In experiments on Ga0.5In0.5Sb (alloy, F-43m), the band gap is 0.34 eV. B3LYP gives CuAu-ordered InGaSb2 (space group P-4m2) (remark: doubtful: the run may have ended in a false, metastable or unconverged electronic or spin state) a computed band gap of 0.4 eV.